Calculated properties

## amorphous InGaZnO4, O vacancy holding one H (charge 0; as H on metal; the missing O was bonded to 1 In, 1 Ga and 1 Zn; nearest metals Ga at 1.8 Å, Zn at 2.1 Å, In at 2.5 Å, Zn at 2.7 Å and Zn at 3.2 Å)
r²SCAN results
remark: not checked against measurements; a learned potential made the glass; it may ionize in a larger cell; this form is never the stable one in HSE06
standard deviation of the whole ESR pattern from In, Ga and H hyperfine splittings: 587.7 mT
standard deviation of the whole ESR pattern from In, Ga and H hyperfine splittings (without the nucleus that adds most): 28.8 mT
participation ratio of the spin (as a share of a cell of about 170 atoms): 0.040